DFT results

Compound & Space group & Case & Functional & Result \\
\hline
NbCrN & P4/nmm & (110) surface, 8.5 Å film & mBEEF & computed band gap 0.00 eV \\
Nb4WCr3N4 & P4mm & neutral Cr vacancy (site 3 of 3), 48-atom cell & r2SCAN+rVV10 & mean density of states in a window of roughly ±0.4 eV centred on EF 0.372 states/eV per atom \\